{"formula": "Sc2In2AlN5", "sg": "R-3m", "case": "at 4.5 GPa", "xc": "PBE0", "calculated E_gap [eV]": 3.36}
{"formula": "KNa2SbS2Se2", "sg": "Fmm2, #42", "xc": "DFT-HSE06", "calculated E_gap [eV]": 2.75}
{"formula": "CaRu2GeAs", "sg": "I4mm, #107", "case": "at the lattice parameters of SrRu2GeAs", "xc": "vdW-DF3-opt1", "calculated E_gap [eV]": 0.00}
{"formula": "TiNbRu6", "sg": "P4/mmm, #123", "xc": "DFT-r2SCAN", "calculated E_gap [eV]": 0.00}
{"formula": "Sc2Ga", "sg": "I4/mmm", "xc": "DFT-HSE06", "calculated E_gap [eV]": 0.00}
{"formula": "Rb4HCl3", "sg": "Cmmm, #65", "case": "P = 8 GPa", "xc": "DFT-HSE06", "calculated E_gap [eV]": 5.21}
{"formula": "Ta2WMoP4", "sg": "P-6m2, #187", "xc": "DFT-HSE06", "calculated E_gap [eV]": 0.00}
{"formula": "HgSnZn2Te4", "sg": "I-4, #82", "xc": "DFT (LDA)", "calculated E_gap [eV]": 0.00}
{"formula": "La2PTe", "sg": "P4/mmm", "xc": "WC", "calculated E_gap [eV]": 0.00}
{"formula": "SnMn2S6", "sg": "P-3m1", "xc": "DFT (LDA)", "calculated E_gap [eV]": 0.00}
{"formula": "Ag3BiTe4", "sg": "I4/mmm", "case": "on the lattice of In3BiTe4", "xc": "DFT-HSE06", "calculated E_gap [eV]": 0.00}
{"formula": "InSbSeTe2", "sg": "C2/m, #12", "xc": "optB88-vdW", "remark": "doubtful: the gap is so narrow that the bands may be crossed or inverted", "calculated E_gap [eV]": 0.02}
{"formula": "tau-MnAl", "xc": "DFT-HSE06", "calculated E_gap [eV]": 0.00}
{"formula": "LaAuZn2Si", "sg": "Imm2", "case": "on the lattice of LaAuZn2Ge", "xc": "r²SCAN-L", "calculated E_gap [eV]": 0.00}
{"formula": "LiNbTeO6", "sg": "R3, #146", "xc": "DD-RSH-CAM", "calculated E_gap [eV]": 4.92}
{"formula": "Cs3RbLi2P2", "sg": "Pm, #6", "case": "-1.5% uniaxial deformation along [100]", "xc": "HSEsol", "calculated E_gap [eV]": 1.53}
{"formula": "LaGaIn2O6", "sg": "R-3, #148", "xc": "DSH", "calculated E_gap [eV]": 5.41}
{"formula": "Hg3As2Cl2", "sg": "P-1", "xc": "HSE06+D3", "calculated E_gap [eV]": 1.36}
{"formula": "RbCsAg3AuSb2", "sg": "Cm", "xc": "DFT-r2SCAN", "calculated E_gap [eV]": 0.91}
{"formula": "Cu2MnGeSe3Te", "sg": "Cm, #8", "xc": "DFT-HSE06", "calculated E_gap [eV]": 0.93}
{"formula": "Li4CaBi2", "sg": "R-3m", "xc": "r²SCANh", "calculated E_gap [eV]": 1.30}
{"formula": "Ga2Si2S3O3", "sg": "P1, #1", "case": "at the lattice parameters of Al2Si2S3O3", "xc": "r²SCAN+D3(BJ)-ATM", "calculated E_gap [eV]": 2.15}
{"formula": "Cu3AsTe2Se2", "sg": "C2, #5", "xc": "DFT-r2SCAN", "calculated E_gap [eV]": 0.00}
{"formula": "Ga2TaAsO8", "sg": "Cmmm, #65", "case": "biaxially strained by -3.6% in the (010) plane, cell otherwise fixed", "xc": "DFT-r2SCAN", "calculated E_gap [eV]": 2.29}